Calculated properties

PBE+D3(BJ) predicts that Al<sub>2</sub>SeS (#187) (pressurized to 2 GPa) has a ΔV/V of -5.294 %.

rev-vdW-DF2 predicts that TaCrS<sub>4</sub> (#187) (pressurized to 2 GPa) has a ΔV/V of -3.796 %.

PBE predicts that AgLi<sub>2</sub>Ge (#166) (pressurized to 1.5 GPa) has a ΔV/V of -2.713 %.

rVV10 gives ReSnS<sub>3</sub>Se (#156) (pressurized to 0.5 GPa) a ΔV/V of -1.383 %.

rev-vdW-DF2 predicts that FeWS3Se (P3m1) (at 1.5 GPa) has a ΔV/V of -2.895 %.

PBE predicts that Pb<sub>4</sub>S<sub>3</sub>Se (#166) (pressurized to 3 GPa) has a ΔV/V of -5.085 %.

PBE gives europous carbonate (#160) (pressurized to 6 GPa) a ΔV/V of -9.936 %.

PBEsol gives TiZrSr<sub>2</sub>O<sub>6</sub> (#99) (pressurized to 4 GPa) a ΔV/V of -2.549 %.

PBE predicts that TaLaTe (#129) (pressurized to 2 GPa) has a ΔV/V of -3.769 %.

PBEsol predicts that Sn<sub>2</sub>ZnMgO<sub>6</sub> (#146) (pressurized to 6 GPa) has a ΔV/V of -3.518 %.

PBEsol predicts that NbTaLi<sub>2</sub>O<sub>6</sub> (#148) (pressurized to 2 GPa) has a ΔV/V of -1.314 %.

PBE predicts that PbCaSn2O6 (P4/mmm) (at 16 GPa) has a ΔV/V of -8.480 %.

PBE gives Cu3In2AlO6 (C2/m) (at 3 GPa) a ΔV/V of -2.262 %.

r²SCAN gives Al<sub>3</sub>In<sub>3</sub>P<sub>2</sub>Sb<sub>4</sub> (#156) (pressurized to 0.5 GPa) a ΔV/V of -0.889 %.

r²SCAN predicts that HfZr<sub>3</sub>O<sub>8</sub> (#123) (pressurized to 4.5 GPa) has a ΔV/V of -1.662 %.

PBEsol gives TiZrSe<sub>4</sub> (#115) (pressurized to 1 GPa) a ΔV/V of -1.139 %.